[HSE06 + spin-orbit coupling] BaCuSb (P63/mmc), electrons in the conduction band: highest power factor normalised by the relaxation time at room temperature = 12 ×10¹⁰ W/(m K² s), highest power factor normalised by the relaxation time at 600 K = 38 ×10¹⁰ W/(m K² s), highest power factor normalised by the relaxation time at 900 K = 66 ×10¹⁰ W/(m K² s)
[HSE06 + spin-orbit coupling] BaBi2F8 (C2/m), p-type transport: highest power factor normalised by the relaxation time at room temperature = 10 ×10¹⁰ W/(m K² s), highest power factor normalised by the relaxation time at 600 K = 20 ×10¹⁰ W/(m K² s), highest power factor normalised by the relaxation time at 900 K = 26 ×10¹⁰ W/(m K² s)
[r²SCAN + spin-orbit coupling] Ag2MgScF7 (Imm2), electrons: highest power factor normalised by the relaxation time at room temperature = 3.2 ×10¹⁰ W/(m K² s), highest power factor normalised by the relaxation time at 600 K = 9.0 ×10¹⁰ W/(m K² s), highest power factor normalised by the relaxation time at 900 K = 16 ×10¹⁰ W/(m K² s)
[HSE06 + spin-orbit coupling] CdPSbSn (I212121), electrons in the conduction band: maximum PF/τ at room temperature with a Seebeck coefficient of at least 100 μV/K in magnitude = 0.72 ×10¹⁰ W/(m K² s), maximum PF/τ at 600 K with a Seebeck coefficient of at least 100 μV/K in magnitude = 2.2 ×10¹⁰ W/(m K² s)
[HSE06 + spin-orbit coupling] Ta2O5 (Pbam), electrons: maximum PF/τ at room temperature with a Seebeck coefficient of at least 100 μV/K in magnitude = 6.8 ×10¹⁰ W/(m K² s)
[r²SCAN + spin-orbit coupling] β-BaCu2S2, electrons in the conduction band (remark: The undoped crystal's own electrons and holes change the coefficient by 10 μV/K or more up to 10¹⁹ per cm³ at 900 K, and the second set's often at heavier doping and lower temperature too. Those values hang on the gap, and on giving electrons and holes the same relaxation time. r2SCAN usually makes a gap too narrow. HSE06 gives these bands a gap of 1.45 eV): maximum PF/τ at room temperature with a Seebeck coefficient of at least 100 μV/K in magnitude = 4.7 ×10¹⁰ W/(m K² s)
[HSE06 + spin-orbit coupling] BaCa2H14Ti2 (I4/mmm), electrons in the conduction band: highest power factor normalised by the relaxation time at room temperature = 3.7 ×10¹⁰ W/(m K² s), highest power factor normalised by the relaxation time at 600 K = 9.4 ×10¹⁰ W/(m K² s), highest power factor normalised by the relaxation time at 900 K = 15 ×10¹⁰ W/(m K² s)
[r²SCAN + spin-orbit coupling] Ag2CuTaTe4 (P-42m), electrons in the conduction band (remark: The undoped crystal's own electrons and holes change the coefficient by 10 μV/K or more up to 10¹⁸ per cm³ at 900 K, and the second set's often at heavier doping and lower temperature too. Those values hang on the gap, and on giving electrons and holes the same relaxation time. r2SCAN usually makes a gap too narrow. HSE06 gives these bands a gap of 1.63 eV): highest power factor normalised by the relaxation time at room temperature = 11 ×10¹⁰ W/(m K² s), highest power factor normalised by the relaxation time at 600 K = 23 ×10¹⁰ W/(m K² s), highest power factor normalised by the relaxation time at 900 K = 29 ×10¹⁰ W/(m K² s)
[HSE06 + spin-orbit coupling] C4H6ClCuN10 (P2/c), electrons in the conduction band (remark: The electrons are so heavy that they may hop rather than move in bands, which the calculation assumes): highest power factor normalised by the relaxation time at room temperature = 3.5 ×10¹⁰ W/(m K² s), highest power factor normalised by the relaxation time at 600 K = 3.3 ×10¹⁰ W/(m K² s), highest power factor normalised by the relaxation time at 900 K = 2.7 ×10¹⁰ W/(m K² s)
[r²SCAN + spin-orbit coupling] BaSr3Si2 (Pmc21), electrons (remark: The undoped crystal's own electrons and holes change the coefficient by 10 μV/K or more up to 10¹⁸ per cm³ at 600 K and up to 10¹⁹ at 900 K, and the second set's often at heavier doping and lower temperature too. Those values hang on the gap, and on giving electrons and holes the same relaxation time. r2SCAN usually makes a gap too narrow. HSE06 gives these bands a gap of 0.56 eV): highest power factor normalised by the relaxation time at room temperature = 4.2 ×10¹⁰ W/(m K² s), highest power factor normalised by the relaxation time at 600 K = 12 ×10¹⁰ W/(m K² s), highest power factor normalised by the relaxation time at 900 K = 19 ×10¹⁰ W/(m K² s)
[r²SCAN + spin-orbit coupling] AgGaS3Zn (Cm), electrons in the conduction band: highest power factor normalised by the relaxation time at room temperature = 1.8 ×10¹⁰ W/(m K² s), highest power factor normalised by the relaxation time at 600 K = 4.8 ×10¹⁰ W/(m K² s), highest power factor normalised by the relaxation time at 900 K = 9.8 ×10¹⁰ W/(m K² s)
[r²SCAN + spin-orbit coupling] Ag2InBS4 (I-4), holes: highest power factor normalised by the relaxation time at room temperature = 16 ×10¹⁰ W/(m K² s), highest power factor normalised by the relaxation time at 600 K = 42 ×10¹⁰ W/(m K² s), highest power factor normalised by the relaxation time at 900 K = 55 ×10¹⁰ W/(m K² s)